Computed values

| formula | case | method | remark | result |
|---|---|---|---|---|
| methylated silica glass (SiCOH) with equal numbers of methyl groups and Si atoms (simulation cell Si₂₂C₂₂O₃₃H₆₆) | reaction Si-CH3 + HF → Si-F + CH4 of one molecule with one Si-CH3 bond, at one 1.84 Å bond picked as typical, with the attacked Si bonded to 3 O and 1 C, and the leaving C to 3 H and 1 Si at angles of 109°, 111° and 113° to the bond | transition-state theory on r2SCAN+rVV10 | not checked against measurements; the glass is a bond-switching model; no tunnelling or back reaction | log10 prefactor (s⁻¹, incl. ZPE term, 900 °C) 12.2 |
| low-density a-InGaZnO₄ model with ρ = 5.24 g·cm⁻³ | O atom (bonded to 2 Ga and 2 Zn at 1.89 to 2.10 Å), defect-free, quenched sample 2 | r2SCAN with semicore states | such values missed their lab check; a learned potential made the glass | ¹⁷O quadrupole coupling C_Q (eQV_zz/h) -3.04 MHz |